Calculated properties

optB88-vdW predicts that AlBN2 (space group R3m) has a cell volume per atom of 8.3 Å3/atom. PBEsol predicts that TiAg (space group P4/nmm) has an in-plane ρλ product of 11.16 10⁻¹⁶ Ω m² and a ρλ product along [001] of 19.33 10⁻¹⁶ Ω m². rSCAN predicts that antifluorite Rb2S (space group Fm-3m) (+0.75% uniaxial strain along [001]) (remark: doubtful) has a mh* (harmonic average over directions) of 2.755 m_0. PBEsol gives Ta3NbRu4Sb4 (space group P-43m) (remark: doubtful) a static dielectric constant ε0 of 32.7. In experiments on unstrained AlAs (zinc blende, F-43m), the electron mass is 0.71 m_e (density-of-states). PBE predicts that AlAs (-1% biaxial strain in the (111) plane) has a conduction-band effective mass of 0.32 m_0. PBEsol gives ordered Mg0.25Zn0.75O (space group Cm) a calculated density of 4.980 g/cm^3, a nearest-neighbor distance averaged over all atoms of 1.969 Å, a lattice constant a of 11.80 Å, a cell parameter along the b axis of 3.255 Å, a c-axis lattice parameter of 5.609 Å and a β (conventional cell) of 118.4 deg. PBEsol predicts that TaAl2 (space group P6/mmm) has a bulk modulus B0 of 146 GPa. Experimentally, unstrained CdS (P63mc) has a band gap of 2.4 eV (bulk). PBE0@PBE predicts that wurtzite CdS (space group P63mc) (+1.5% biaxial strain in the (0001) plane, other dimensions held) has a computed band-gap energy of 2.76 eV.